Calculated properties

Q: What does HSE06 on r2SCAN geometries give for 4H-SiC:Te (P63mc, [Te] = 3.0×10²¹ cm⁻³, 6.25% of C sites) (dopants: neutral and periodic, site: hexagonal, neighbors: 4 Si, lattice: undoped r2SCAN, site symmetry: 3m, SOC: off) (remark: not checked against measurements; another form is close in energy, and other methods may prefer it)?
A: The calculated gap between the doped cell's filled and empty bands (at the sampled k-points) is 0.894 eV.

Q: What does LAK on r2SCAN geometries give for In2O3 (Ia-3) with Sc on 6.25% of the In sites (1.9×10²¹ cm⁻³) (periodic array of neutral dopants, site beside 6 O, at the undoped r2SCAN lattice, site symmetry 2, no spin-orbit coupling) (remark: not checked against measurements; another form is close in energy, and other methods may prefer it)?
A: The calculated gap between the doped cell's filled and empty bands (at the sampled k-points) is 2.069 eV.

Q: What does HSE06 on r2SCAN geometries give for Si3Ge (P-4m2) with N on 12.5% of the Ge sites (1.5×10²¹ cm⁻³) (ordered alloy, periodic array of neutral dopants, at the undoped r2SCAN lattice, site symmetry m, no spin-orbit coupling) (remark: not checked against measurements; another form is close in energy, and other methods may prefer it)?
A: The calculated gap between the doped cell's filled and empty bands (at the sampled k-points) is 0.496 eV.

Task: estimate the TASK on r2SCAN geometries result for 4H-SiC (P63mc) with Sn on 2.08% of the C sites (1.0×10²¹ cm⁻³) (periodic array of neutral dopants, site beside 4 Si (hexagonal), at the undoped r2SCAN lattice, site symmetry 3m, no spin-orbit coupling) (remark: not checked against measurements; another form is close in energy, and other methods may prefer it).
Answer: calculated gap between the doped cell's filled and empty bands (at the sampled k-points) 1.806 eV

Q: What does HSE06 on r2SCAN geometries give for Se-doped β-Ga₂O₃ (C2/m, 2.78% of O sites substituted, 1.6×10²¹ cm⁻³) (periodic array of neutral dopants, site beside 3 Ga (1 of them tetrahedral), at the undoped r2SCAN lattice, no spin-orbit coupling) (remark: not checked against measurements; other states lie between the host-like edges)?
A: The calculated gap between the doped cell's filled and empty bands (at the sampled k-points) is 3.194 eV.

Q: What does HSE06 on r2SCAN geometries give for SiGe (space group F-43m) doped with 7.3×10²⁰ cm⁻³ C occupying 3.12% of the Ge sublattice (atomically ordered alloy, neutral dopants on a regular lattice, r2SCAN cell of the dopant-free crystal, SOC off) (remark: not checked against measurements; other states lie between the host-like edges)?
A: The calculated gap between the doped cell's filled and empty bands (at the sampled k-points) is 0.968 eV.

Q: What does HSE06 on r2SCAN geometries give for 1.56 at.% C-substituted Ge (Fd-3m, impurity density 6.8×10²⁰ cm⁻³) (periodically repeated neutral dopants, lattice constants fixed at the undoped r2SCAN values, no SOC, L-point conduction band edge) (remark: not checked against measurements; other states lie between the host-like edges)?
A: The calculated gap between the doped cell's filled and empty bands (at the sampled k-points) is 0.194 eV.

Q: What does TASK on r2SCAN geometries give for Sc-substituted In₂O₃ (Ia-3, 3.12% of In atoms replaced, dopant density 9.5×10²⁰ cm⁻³) (ordered neutral dopants, site CN = 6 (O neighbors), undoped-host lattice (r2SCAN), site sym. 2, w/o SOC) (remark: not checked against measurements; another form is close in energy, and other methods may prefer it)?
A: The calculated gap between the doped cell's filled and empty bands (at the sampled k-points) is 2.752 eV.

Q: What does TASK on r2SCAN geometries give for substitutional Ge_(1−x)Si_x (Fd-3m, x = 3.12%, [Si] = 1.4×10²¹ cm⁻³) (periodically repeated neutral dopants, lattice constants fixed at the undoped r2SCAN values, no SOC, L-point conduction band edge) (remark: not checked against measurements)?
A: The calculated gap between the doped cell's filled and empty bands (at the sampled k-points) is 0.775 eV.

Q: What does TASK on r2SCAN geometries give for substitutional Ge_(1−x)Sn_x (Fd-3m, x = 3.12%, [Sn] = 1.4×10²¹ cm⁻³) (periodically repeated neutral dopants, lattice constants fixed at the undoped r2SCAN values, no SOC, L-point conduction band edge) (remark: not checked against measurements; other states lie between the host-like edges)?
A: The calculated gap between the doped cell's filled and empty bands (at the sampled k-points) is 0.725 eV.